DFT-r2SCAN gives ZnSb₂O₆ (space group No. 12) (in the ZnV₂O₆ lattice) a CBM effective mass of 0.26 m0.
DFT (LDA) predicts that Cs₂BaPb₂Te₄ (space group No. 12) (+2.4% shear, axes [001] and [010]) (remark: doubtful) has a reciprocal of the direction-averaged inverse hole effective mass of 0.910 m0.